Calculated properties

orthorhombic CaCuPuSe3 (Cmcm, #63)
functional: r2SCAN
Cu–Se nearest-neighbor distance: 2.43 Å
Pu–Se nearest-neighbor distance: 2.90 Å
Ca–Se nearest-neighbor distance: 3.01 Å

trigonal AlHf3Mn8 (P3m1, #156)
functional: r2SCAN
nearest-neighbour Mn–Mn distance: 2.47 Å
Mn–Al nearest-neighbor distance: 2.88 Å
Hf–Mn nearest-neighbor distance: 2.91 Å

rhombohedral AsLa8P3S4 (R-3m, #166)
functional: r2SCAN+rVV10
La–P nearest-neighbor distance: 2.97 Å
La–S nearest-neighbor distance: 2.98 Å
La–As nearest-neighbor distance: 3.00 Å

monoclinic Ba3Bi4Ga2 (C2/c, #15)
functional: r2SCAN+rVV10
Ga–Bi nearest-neighbor distance: 2.76 Å
Ba–Bi nearest-neighbor distance: 3.46 Å

tetragonal AlIn8Mg2 (P4/mmm, #123)
functional: r2SCAN
In–Al nearest-neighbor distance: 2.93 Å
Mg–In nearest-neighbor distance: 3.21 Å
nearest-neighbour In–In distance: 3.22 Å

Na3Rh(NO2)6 (R-3m)
functional: r2SCAN
N–O nearest-neighbor distance: 1.23 Å
Rh–N nearest-neighbor distance: 2.07 Å
Na–O nearest-neighbor distance: 2.32 Å

Ca4Ta2O9 (P21/c)
functional: r2SCAN
Ta–O nearest-neighbor distance: 1.91 Å
Ca–O nearest-neighbor distance: 2.26 Å

Ba3CoNb2O9 (P-3m1)
functional: r2SCAN+U
Nb–O nearest-neighbor distance: 1.92 Å
Co–O nearest-neighbor distance: 2.13 Å
Ba–O nearest-neighbor distance: 2.88 Å